PBEsol predicts that CaZrSO6 (P312) has a mean electronic dielectric constant ε<sub>∞</sub> of 3.908, an isotropically averaged refractive index n(λ → ∞) of 1.977 and an optical anisotropy Δn (n<sub>e</sub> − n<sub>o</sub>) of -0.288.

HSE06 predicts that trigonal AlGa<sub>4</sub>BAs<sub>6</sub> (P3m1) ((11-20) biaxial strain, ε = +1%) has a computed E<sub>gap</sub> of 0.64 eV.

In experiments on unstrained As2Te3 (monoclinic, C2/m), the band gap is 1.0 eV (0 K). HSE06+D3(BJ) predicts that alpha-arsenic tritelluride (+3% [001] uniaxial strain, lateral dimensions fixed) has a computed E<sub>g</sub> (direct) of 0.874 eV.

PBEsol gives Ti6FeGa2 (P-62m) a computed E<sub>gap</sub> of 0.00 eV.